DFT results

Compound & Space group & Case & Theory & Remark & Result & experimental value \\
\hline
monoclinic NaSc2CuO4 & C2/m, No. 12 & - & SevenNet-0 (machine-learned potential) & without LO-TO splitting & top zone-centre optical mode 586 cm⁻¹ & - \\
orthorhombic Cr2PBr2I & Pmm2, No. 25 & (010)-layered antiferromagnetic order & DFT-LDA & - & DOS within ~0.2 eV of EF 0.478 states/eV per atom; spin polarization around the Fermi energy -6.22 %; highest spin moment of any atom 2.753 Bohr magnetons & - \\
gamma-HMnO2 & P21/c & - & PBE+U & not the ground state & theoretical bandgap 0.5 eV & - \\
hexagonal ordered Ta0.4Nb0.6N & P-6m2, No. 187 & -0.75% (0001) biaxial strain & DFT (r2SCAN) & - & total energy per atom referenced to zero strain 3.070 meV atom⁻¹; average of the two in-plane principal stresses (tension taken as positive) -6.153 GPa & - \\
trigonal PdPtTe2 & P-3m1, No. 164 & 3 GPa & DFT (PBEsol) & - & lattice parameter a 4.172 Å; c lattice constant 5.561 Å; density 11.03 g/cm^3; mean nearest-neighbor separation 2.770 Å; d_min(Pd–first shell) 2.780 Å; longest Pd bond length in the first coordination shell 2.796 Å & - \\
monoclinic ordered Sn0.4Ge0.6Te & C2/m, No. 12 & - & vdW-DF & - & V/N 32 Å^3/atom & - \\
tetragonal NbCrN2 & P4/mmm, No. 123 & +3% strain along [100], no Poisson relaxation & hybrid DFT (HSE06) & - & highest spin moment of any atom 3.075 Bohr magnetons & - \\
trigonal InAl2As3 & P3m1, No. 156 & - & DFT (PBE) & - & hole effective mass (harmonic mean over directions) 0.141 m₀ & - \\
tetragonal ordered Si0.5Ge0.25Sn0.25 & P-4m2, No. 115 & +1.2% (001) biaxial strain & DFT (PBE) & without LO-TO splitting & top zone-centre optical mode 360 cm⁻¹ & - \\
rhombohedral Li2Co3VO8 & R-3m, No. 166 & - & PET-MAD-S 1.6 (machine-learned potential) & - & V/N 9 Å^3/atom & - \\
rhombohedral In6WO12 & R-3, No. 148 & uniaxially strained by +1% along [1-100] & HSE06@PBE & - & theoretical bandgap 3.6 eV & - \\
cubic NiSi2 & Fm-3m, No. 225 & uniaxially strained by -1.5% along [001] & PET-MAD-S 1.6 (machine-learned potential) & - & softest optical mode frequency at q = 0 (negative if unstable) 323.4 cm⁻¹ & - \\
rutile MnF2 & P42/mnm, No. 136 & +3.6% biaxial strain in (001), no Poisson relaxation & PW91 & not the ground state & highest spin moment of any atom 4.717 Bohr magnetons; total energy per atom referenced to zero strain 19.24 meV atom⁻¹; average of the two in-plane principal stresses (tension taken as positive) 5.824 GPa & unstrained MnF2 (rutile, P42/mnm): ordered moment = 5 μB (for Mn) \\
tetragonal Ga7As6Sb & I-4m2, No. 119 & -1.6% (001) biaxial strain & DFT (PBEsol) & doubtful: the gap is so narrow that the bands may be inverted & CBM effective mass 0.02 m₀ & - \\
rhombohedral CdCrSe2 & R3m, No. 160 & uniaxially strained by +1% along [11-20] & DFT (PBEsol) & - & lattice parameter a 4.148 Å; c lattice constant 20.50 Å; density 5.218 g/cm^3; mean nearest-neighbor separation 2.517 Å; d_min(Cd–first shell) 2.614 Å; longest Cd bond length in the first coordination shell 2.643 Å & - \\
tetragonal Cu2CdTiS4 & I-42m, No. 121 & -1.5% (110) biaxial strain & DFT (PBEsol) & - & total energy per atom referenced to zero strain 2.935 meV atom⁻¹; average of the two in-plane principal stresses (tension taken as positive) -1.607 GPa & - \\
rhombohedral Sc2InAlN4 & R3m, No. 160 & ordering with R3m symmetry, 20% of pairs unlike & PET-MAD-S 1.6 (machine-learned potential) & - & V/N 11 Å^3/atom & - \\
Li2BiNbO6 & R-3 & - & MACE-MPA-0 (machine-learned potential) & - & softest optical mode frequency at q = 0 (negative if unstable) 118.7 cm⁻¹ & - \\
diamond-cubic Ge & - & - & DFT (PBEsol) & doubtful & DOS within ~0.2 eV of EF 0.018 states/eV per atom & - \\
orthorhombic BiTaTe4 & Pmn21, No. 31 & - & CHGNet 0.3.0+D3(BJ) (machine-learned potential) & - & V/N 30 Å^3/atom & - \\
tetragonal ordered SnS0.5Te0.5 & P4/mmm, No. 123 & 1 GPa & RPBE & without LO-TO splitting & top zone-centre optical mode 98 cm⁻¹ & - \\
GaAlN2 & P3m1 & +1.5% biaxial strain in the (0001) plane & DFT (PBE) & - & theoretical Eg (direct) 2.556 eV & - \\
Mg2HfGeO6 & R3 & +2.25% biaxial strain in the (0001) plane & DFT (PBE) & - & lattice parameter a 5.313 Å; c lattice constant 13.80 Å; density 5.842 g/cm^3; mean nearest-neighbor separation 2.002 Å; d_min(Hf–first shell) 2.062 Å; longest Hf bond length in the first coordination shell 2.189 Å & - \\
trigonal MoSTe & P3m1, No. 156 & - & DFT (PBE) & doubtful: it includes the strain energy of another functional's geometry & formation energy from the elements -0.5 eV atom⁻¹ & - \\